DFT results

Compound	System	Theory	Remark	Lasting energy change (of the relaxed slab and whatever left it, at rest, over the untouched slab and the free projectile) [eV]
F/Si(100) at a coverage of 13.5 atoms/nm² (starting from the clean p(2×2) buckled-dimer surface)	one impact of a neutral 25 eV Ar atom, incident along the normal, aimed at a point 0.1 Å from the highest Si atom, on a line that passes 1.30 Å from F 0.8 Å above the top and 1.50 Å from F 0.6 Å above the top, slab at 0 K	r2SCAN+rVV10 on r2SCAN geometries	not checked against measurements; one trajectory, not a mean	2.34